Computed values

DFT-r2SCAN predicts that GaTi3VSe8 (space group R3m, rhombohedral) has a bare plasma frequency ω_pl of 0.67 eV, an rms electron group velocity at E_F of 1.41 ×10⁵ m/s, a figure of merit ρ_0λ of 168 ×10⁻¹⁶ Ω m², a minimum plasma energy ħω_p of 0.58 eV, a maximum plasma frequency of 0.71 eV and a figure of merit ρλ along the optimal transport axis of 155 ×10⁻¹⁶ Ω m².
DFT-r2SCAN predicts that V12PdPt3 (space group Pmmm, orthorhombic) has a bare plasma frequency ω_pl of 2.53 eV, an rms electron group velocity at E_F of 1.74 ×10⁵ m/s, a figure of merit ρ_0λ of 15.1 ×10⁻¹⁶ Ω m², a minimum plasma energy ħω_p of 2.10 eV, a maximum plasma frequency of 2.73 eV and a figure of merit ρλ along the optimal transport axis of 13.4 ×10⁻¹⁶ Ω m².
DFT-r2SCAN gives EuHg (space group Pm-3m, cubic) a bare plasma frequency ω_pl of 4.17 eV, an rms electron group velocity at E_F of 5.33 ×10⁵ m/s and a figure of merit ρ_0λ of 16.1 ×10⁻¹⁶ Ω m².
DFT-r2SCAN predicts that ZrTa2Ga4 (space group I4/mmm, tetragonal) has a bare plasma frequency ω_pl of 2.53 eV, an rms electron group velocity at E_F of 4.55 ×10⁵ m/s, a figure of merit ρ_0λ of 37.4 ×10⁻¹⁶ Ω m², a minimum plasma energy ħω_p of 2.40 eV, a maximum plasma frequency of 2.59 eV and a figure of merit ρλ along the optimal transport axis of 34.8 ×10⁻¹⁶ Ω m².
DFT-r2SCAN predicts that SrCa3Pd (space group Pm, monoclinic) has a bare plasma frequency ω_pl of 2.37 eV, an rms electron group velocity at E_F of 3.19 ×10⁵ m/s, a figure of merit ρ_0λ of 30.5 ×10⁻¹⁶ Ω m², a minimum plasma energy ħω_p of 2.30 eV, a maximum plasma frequency of 2.51 eV and a figure of merit ρλ along the optimal transport axis of 28.0 ×10⁻¹⁶ Ω m².
DFT-r2SCAN gives Sc4PtZnGa2 (space group R-3m, rhombohedral) a bare plasma frequency ω_pl of 3.57 eV, an rms electron group velocity at E_F of 4.60 ×10⁵ m/s, a figure of merit ρ_0λ of 18.7 ×10⁻¹⁶ Ω m², a minimum plasma energy ħω_p of 3.55 eV, a maximum plasma frequency of 3.57 eV and a figure of merit ρλ along the optimal transport axis of 18.6 ×10⁻¹⁶ Ω m².
r2SCAN+rVV10 predicts that InHf2Te4 (space group P2/m) has a bare plasma frequency ω_pl of 2.77 eV, an rms electron group velocity at E_F of 5.05 ×10⁵ m/s, a figure of merit ρ_0λ of 33.1 ×10⁻¹⁶ Ω m², a minimum plasma energy ħω_p of 0.97 eV, a maximum plasma frequency of 3.37 eV and a figure of merit ρλ along the optimal transport axis of 21.8 ×10⁻¹⁶ Ω m².
r2SCAN+rVV10 gives La6Bi3As2Se (space group C2/m, monoclinic) a bare plasma frequency ω_pl of 2.56 eV, an rms electron group velocity at E_F of 5.84 ×10⁵ m/s, a figure of merit ρ_0λ of 44.9 ×10⁻¹⁶ Ω m², a minimum plasma energy ħω_p of 2.24 eV, a maximum plasma frequency of 2.80 eV and a figure of merit ρλ along the optimal transport axis of 38.5 ×10⁻¹⁶ Ω m².
DFT-r2SCAN gives Sc3Hf2NbN6 (space group C2/m) a bare plasma frequency ω_pl of 5.07 eV, an rms electron group velocity at E_F of 5.84 ×10⁵ m/s, a figure of merit ρ_0λ of 11.9 ×10⁻¹⁶ Ω m², a minimum plasma energy ħω_p of 4.41 eV, a maximum plasma frequency of 5.49 eV and a figure of merit ρλ along the optimal transport axis of 10.6 ×10⁻¹⁶ Ω m².
DFT-r2SCAN gives Mn4AuGeC2 (space group P-6m2, hexagonal) a bare plasma frequency ω_pl of 2.18 eV, an rms electron group velocity at E_F of 2.10 ×10⁵ m/s, a figure of merit ρ_0λ of 26.6 ×10⁻¹⁶ Ω m², a minimum plasma energy ħω_p of 1.53 eV, a maximum plasma frequency of 2.44 eV and a figure of merit ρλ along the optimal transport axis of 21.9 ×10⁻¹⁶ Ω m².
DFT-r2SCAN predicts that TbCu2Si2 (space group I4/mmm) has a bare plasma frequency ω_pl of 5.13 eV, an rms electron group velocity at E_F of 8.21 ×10⁵ m/s, a figure of merit ρ_0λ of 15.8 ×10⁻¹⁶ Ω m², a minimum plasma energy ħω_p of 5.12 eV, a maximum plasma frequency of 5.14 eV and a figure of merit ρλ along the optimal transport axis of 14.0 ×10⁻¹⁶ Ω m².
DFT-r2SCAN gives YSc3 (space group P-6m2) a bare plasma frequency ω_pl of 2.74 eV, an rms electron group velocity at E_F of 3.25 ×10⁵ m/s, a figure of merit ρ_0λ of 22.0 ×10⁻¹⁶ Ω m², a minimum plasma energy ħω_p of 2.67 eV, a maximum plasma frequency of 2.89 eV and a figure of merit ρλ along the optimal transport axis of 20.1 ×10⁻¹⁶ Ω m².
DFT-r2SCAN predicts that Sc2MgRh4Ga (space group R-3m, rhombohedral) has a bare plasma frequency ω_pl of 4.33 eV, an rms electron group velocity at E_F of 5.61 ×10⁵ m/s, a figure of merit ρ_0λ of 15.7 ×10⁻¹⁶ Ω m², a minimum plasma energy ħω_p of 4.31 eV, a maximum plasma frequency of 4.33 eV and a figure of merit ρλ along the optimal transport axis of 15.5 ×10⁻¹⁶ Ω m².
DFT-r2SCAN gives La2Ni2Si (space group Immm, orthorhombic) a bare plasma frequency ω_pl of 2.90 eV, an rms electron group velocity at E_F of 3.20 ×10⁵ m/s, a figure of merit ρ_0λ of 19.7 ×10⁻¹⁶ Ω m², a minimum plasma energy ħω_p of 2.41 eV, a maximum plasma frequency of 3.55 eV and a figure of merit ρλ along the optimal transport axis of 13.6 ×10⁻¹⁶ Ω m².
DFT-r2SCAN predicts that Sr2Pt7ZnP3 (space group I-4m2, tetragonal) has a bare plasma frequency ω_pl of 2.59 eV, an rms electron group velocity at E_F of 3.13 ×10⁵ m/s, a figure of merit ρ_0λ of 27.3 ×10⁻¹⁶ Ω m², a minimum plasma energy ħω_p of 1.25 eV, a maximum plasma frequency of 3.04 eV and a figure of merit ρλ along the optimal transport axis of 20.1 ×10⁻¹⁶ Ω m².
DFT-r2SCAN gives Cu2Cr3SnS8 (space group R-3m, rhombohedral) a bare plasma frequency ω_pl of 1.32 eV, an rms electron group velocity at E_F of 1.73 ×10⁵ m/s, a figure of merit ρ_0λ of 51.6 ×10⁻¹⁶ Ω m², a minimum plasma energy ħω_p of 0.84 eV, a maximum plasma frequency of 1.51 eV and a figure of merit ρλ along the optimal transport axis of 39.2 ×10⁻¹⁶ Ω m².